First-principles data

Within CCSD(T)//ωB97X-D3(BJ), the gas-phase ion-pair formation e⁻ + n-C4H10 → CH3CHCH2CH3⁺ + H⁻ + e⁻ (parent molecule: butane) (remark: not checked against measurements) is found to have a thermochemical threshold energy at 0 K of 10.70 eV.
As substituting for Si at the Σ5 (310)[001] symmetric tilt grain boundary in fluorite NiSi2 (most stable site, one solute atom per 0.92 nm²) was studied in r2SCAN, where its shortest As-Ni distance from the solute equals 2.27 Å, its shortest As-Si distance from the solute equals 2.41 Å, its Bader charge of the As solute equals -0.75 e and its Voronoi volume of the As solute equals 17.1 Å³.
Within r2SCAN+rVV10 on rescaled rev-vdW-DF2 geometries, Cu in place of one Ta atom in the top plane of the Ta(110) surface (remark: the same calculation in rev-vdW-DF2 missed its lab check on pure metals) is found to have a substitution energy (Cu taken from solid Cu, Ta returned to solid Ta) of 0.11 eV and a segregation energy (from the like site 4.6 Å deep, negative if this site is favored) of -0.60 eV.
Within HSE06 on r2SCAN geometries, an O atom (bonded to 3 In and 1 Zn; 3.80 Å from the defect) at interstitial H (charge -1; as H on metal; nearest metals Zn at 1.9 Å, In at 1.9 Å, In at 2.1 Å, In at 3.2 Å and In at 3.3 Å) in amorphous In-Ga-Zn oxide (In:Ga:Zn = 2:2:1) (remark: such values missed their lab check; a learned potential made the glass; usually not the lowest form at this charge) is found to have a quadrupole coupling C_Q of ¹⁷O of 1.21 MHz.
The etch step (*Ge)2(*GeF)SiF + F2(g) → (*Ge)2SiF2 + *GeF2 (F2 breaking the Si-Ge dimer bond) on (100)-(2×1) Si0.5Ge0.5 with one F on each dimer atom (initial bond lengths at one Si site: Si–F 1.59 Å, Si–Ge 2.38, 2.39, 2.46 Å, cell area 1.22 nm²) was studied in HSE06-D3(BJ)//r2SCAN+rVV10 (remark: not checked against measurements; one random arrangement of the alloy), where its reaction energy (from the separated reactants to the product) equals -7.41 eV.
AlF adsorbed on the Mo (110) facet was studied in rev-vdW-DF2, where its shortest bond from adsorbate Al to surface Mo equals 2.63 Å and its Al-F bond length within the adsorbate equals 1.66 Å.
Within ωB97M-V/SMD//B3LYP-D4 with no outer waters, [TiO(OH)3]- in aqueous media (singlet tetrahedral complex) is found to have a Wiberg bond order from Ti to oxo of 1.71 and a Wiberg bond order from Ti to hydroxide of 0.77.
a pair of neutral Fe and La atoms in vacuum (lowest-lying state found, central collision (b = 0), energy in the centre-of-mass frame) was studied in scalar-relativistic PBE0 (remark: not checked against measurements), where its distance of closest approach (at 1 eV) equals 1.669 Å, its distance of closest approach (at 3 eV) equals 1.588 Å, its distance of closest approach (at 10 eV) equals 1.451 Å, its distance of closest approach (at 30 eV) equals 1.276 Å, its distance of closest approach (at 100 eV) equals 1.054 Å and its distance of closest approach (at 300 eV) equals 0.848 Å.
Within r2SCAN, F at the coincidence interface of Ir(111) with Ta-terminated WC-type TaN(0001) (one solute atom per 1.02 nm², matched at 16:13 surface cells, rotated by 13.9°, TaN strained by 2.7% and 2.7%) (remark: not checked against measurements; an idealized interface, with no sites tried inside the TaN; the host has moments that may be an artifact; the conductor would break within itself first) is found to have a free-surface segregation energy from a substitutional site in bulk Ir (negative if bound) (solute on the TaN fracture surface) of -7.06 eV.
the gas-phase oxidative addition Ru(dmbd)(CO)2 + CH3OH → RuH(CH3O)(dmbd)(CO)2 (dmbd: 2,3-dimethylbutadiene) was studied in ωB97X-D3(BJ) (remark: a species has a lower, rearranged form; the path may end in a higher isomer of the product), where its O-H distance (broken bond, in the product) equals 3.69 Å, its O-H Mayer bond order (broken bond, in the product) equals 0.03, its Ru-O distance (new bond in the product) equals 2.12 Å, its Ru-O Mayer bond order (new bond in the product) equals 0.68, its Ru-H distance (new bond in the product) equals 1.61 Å and its Ru-H Mayer bond order (new bond in the product) equals 0.78.
As on Si's site next to interstitial F in alpha-quartz SiO2 (space group P3221) (charge -1, spin 1/2, about C1 symmetry, nucleus: O with 1 Si at 1.59 Å and 1 As at 1.85 Å, 1.85 Å from the atom with the most spin) was studied in PBEsol on HSE06 geometries (remark: this charge is never the stable one; the sign means little, as η is near 1), where its quadrupole coupling eQVzz/h of ¹⁷O equals -5.12 MHz.
a pair of neutral Si and Sr atoms in vacuum (lowest state found, classical two-body scattering using the repulsive portion of V(R), COM collision energy) was studied in scalar-relativistic Hartree-Fock (remark: not checked against measurements), where its momentum-transfer cross section (at 100 eV) equals 4.08 Å², its momentum-transfer cross section (at 300 eV) equals 2.28 Å², its momentum-transfer cross section (at 1000 eV) equals 1.07 Å² and its momentum-transfer cross section (at 3000 eV) equals 0.500 Å².